DFT results

With PET-MAD, anharmonic (SCPH), at 300 K, on a structure that the potential relaxed and DFT didn't, we obtain for O₉TaTc₂ (space group P3̄m1) (temperature: 300) a MLIP-based SCPH volume V at T = 300 K of 13.70 Å³ per atom. Calculations on CoO₃Y (space group Cc) with r2SCAN meta-GGA (remark: the magnetic order is undecided) yield a maximum local magnetic moment of 1.69 μ_B, a volume magnetization μ0M of 0.00 T and an E(lowest non-FM order) − E(FM) of -227.8 meV per magnetic atom. With HSEsol, we obtain for double perovskite Cs2AgInF6 (space group Fm-3m) a theoretical E_gap of 4.05 eV. With r2SCAN meta-GGA, we obtain for Nb₂S₃ (space group P2₁/m) (remark: the magnetic order is undecided) a maximum local magnetic moment of 0.09 μ_B, a volume magnetization μ0M of 0.02 T, an absolute spin polarisation at the Fermi level of 34 % and an E(lowest non-FM order) − E(FM) of 1 meV per magnetic atom. When O8P2Zn3 (phase not stated) is measured, the formation enthalpy is -2892 kJ/mol, or -2.306 eV/atom (298 K). Calculations on α-O₈P₂Zn₃ (space group C2/c) with r2SCAN meta-GGA yield an E_f of -2.13 eV per atom. With r2SCAN+rVV10, we obtain for Ni₃P₄W (space group P6̄m2) a mass per unit volume of 7.76 g/cm³, a ΔE vs. competing phases of 207 meV atom⁻¹, a cohesive energy of the solid of 4.97 eV per atom and a total density of states (TDOS) at EF of 0.44 per eV per atom. With r2SCAN+rVV10, we obtain for SSeZn₂ (space group Pna2₁) a shear modulus G of 32 GPa and a Young's modulus of 84 GPa. Calculations on Al₂NiO₅ (space group C2/c) with r2SCAN+U yield a volume per atom of 8.9 Å³ per atom. With r2SCAN+rVV10, we obtain for Bi₄GeHg₂ (space group Pm) a volume per atom of 31.5 Å³ per atom. With r2SCAN meta-GGA, we obtain for P₂SiZn (space group P4̄m2) a first-stage gravimetric zinc release capacity of 42.1 %. With r2SCAN meta-GGA, we obtain for the (132) surface plane of Cu₂Mn (space group Cmme) a surface energy per unit area of 1.57 J/m². Calculations on the (112̄4) surface plane of hexagonal GeMnNi with r2SCAN meta-GGA (remark: perhaps lowered by a distortion) yield a surface energy per unit area of 1.28 J/m². Calculations on F₆MnPd (space group R3̄) with r2SCAN+U yield a bulk modulus B0 of 37 GPa. With r2SCAN meta-GGA, we obtain for Be₃Fe (space group Pm3̄m) (spin-restricted) a volume per atom of 8.2 Å³ per atom. Calculations on the (01-18) surface of TiMnCo4Ge2 (space group R-3m) with r2SCAN meta-GGA yield a surface energy per unit area of 2.10 J/m². With HSE06 hybrid DFT, we obtain for Ca₂FN (space group R3̄m) a theoretical minimum direct band gap of 3.10 eV. Calculations on Au7Sn2C (space group P-1) with r2SCAN meta-GGA yield a mass per unit volume of 14.06 g/cm³, a ΔE vs. competing phases of 35 meV atom⁻¹, a cohesive energy of the solid of 3.83 eV per atom and a total density of states (TDOS) at EF of 0.28 per eV per atom. Calculations on Li2Ba4Hf5Ta6O23 (space group P-3m1) with r2SCAN meta-GGA yield a shear modulus G of 105 GPa and a Young's modulus of 265 GPa. Calculations on FeHfMnN₃ (space group R3m) with r2SCAN meta-GGA yield a mass per unit volume of 7.87 g/cm³, a ΔE vs. competing phases of 69 meV atom⁻¹, a cohesive energy of the solid of 5.66 eV per atom and a total density of states (TDOS) at EF of 0.40 per eV per atom. Calculations on Ni4RuTa3Te4 (space group P2/m) with r2SCAN+rVV10 yield a mass per unit volume of 10.08 g/cm³, a ΔE vs. competing phases of 49 meV atom⁻¹, a cohesive energy of the solid of 5.47 eV per atom and a total density of states (TDOS) at EF of 0.49 per eV per atom. Calculations on Fe₅Pd (space group P4/mmm) with r2SCAN meta-GGA yield a maximum local magnetic moment of 3.35 μ_B, a volume magnetization μ0M of 2.22 T, an absolute spin polarisation at the Fermi level of 58 % and an E(lowest non-FM order) − E(FM) of 18 meV per magnetic atom. Calculations on Be₂CN₂O (space group Pmn2₁) with r2SCAN+rVV10 yield a volume per atom of 7.2 Å³ per atom. Calculations on Bi₂MnS₆Sn (space group P2₁/c) with r2SCAN+rVV10 yield a mass per unit volume of 5.67 g/cm³, a ΔE vs. competing phases of 20 meV atom⁻¹ and a cohesive energy of the solid of 3.63 eV per atom. Calculations on AsO₄V (space group I4₁md) with r2SCAN+U yield a maximum local magnetic moment of 1.45 μ_B, a volume magnetization μ0M of 0.00 T and an E(lowest non-FM order) − E(FM) of -6 meV per magnetic atom. Calculations on LaScCo2C2 (space group P21) with DFT (PBEsol) yield a bulk modulus B0 of 137 GPa. With r2SCAN+rVV10, we obtain for BaYAuTe2Se (space group Cmcm) an E_f of -1.55 eV per atom. Calculations on Hf6Ge (space group C2/m) with r2SCAN meta-GGA yield a magnetization M of 0.00 μB/atom. Calculations on AuIrO₄ (space group R3̄) with r2SCAN meta-GGA yield a maximum local magnetic moment of 0.38 μ_B, a volume magnetization μ0M of 0.17 T, an absolute spin polarisation at the Fermi level of 23 % and an E(lowest non-FM order) − E(FM) of 6.3 meV per magnetic atom. With r2SCAN meta-GGA, we obtain for V2ZnSi3 (space group C2) a magnetization M of 0.03 μB/atom. With r2SCAN+DMFT at 600 K with a fixed double counting, paramagnetic, we obtain for marcasite-type N₂Ru a DMFT bandgap Eg in the PM phase of 0.0 eV, a DMFT mass renormalization of 1.12, a Sommerfeld parameter γ per f.u. in dynamical mean-field theory (DMFT) of 2.2 mJ/(mol K²), a max. local √⟨m_z²⟩ (DMFT) of 1.42 μ_B and a max. long-lived local moment mz (DMFT, PM phase) of 0.09 μ_B. Calculations on Tl4Os3TaO12 (space group C2) with r2SCAN+rVV10 yield a volume per atom of 14.2 Å³ per atom. With r2SCAN meta-GGA, we obtain for Co₃O₇Pt₂ (space group P3) a volume per atom of 9.8 Å³ per atom.